DFT results

| compound | method | remark | log10 of the doping limit per cubic centimeter |
|---|---|---|---|
| CuScO₂:Mg (N_Mg = 10^19.85 cm⁻³, T_growth = 835 °C, anion share = 0, Cu share = 0) | VASP (PBEsol with hybrid band edges) | in holes, at the solubility limit | 18.54 |
| niobium-doped MoTe₂ with a dopant concentration of 10^20.35 cm⁻³, annealed at 675 °C after growth at 800 °C, an anion share of 0.6 and a hydrogen partial pressure of 10^−4 bar | Our DFT code (r2SCAN) | in holes, at the solubility limit | 21.07 |
| SnO, doped with 10^17 cm⁻³ K, grown at 400 °C with anion share 1 | Our DFT code (r2SCAN) | in holes, at the solubility limit | 19.35 |
| SnSe (dopant: Na, doping density: 10^20.03/cm³, growth: 400 °C at anion share 1) | Our DFT code (r2SCAN) | in holes, at the solubility limit | 20.19 |
| InSe (dopant: Cd, doping density: 10^17.7/cm³, growth: 650 °C at anion share 1) | HSE06 defect energies in mass action | in holes, at the solubility limit | 16.53 |
| CdTe, doped with 10^17.75 cm⁻³ Na, grown at 1000 °C with anion share 1 | Our DFT code (r2SCAN) | in holes, at the solubility limit | 19.81 |
| SnS with dopant densities of 10^19.42 cm⁻³ for Na and 10^20.7 cm⁻³ for Pb after growth at 200 °C with anion share 1 | VASP (PBEsol) | in holes, at the solubility limit | 19.81 |
| AlSb (dopant: Be, doping density: 10^19.9/cm³, growth: 900 °C at anion share 0.7) | VASP (PBEsol with hybrid band edges) | in holes, at the solubility limit | 19.47 |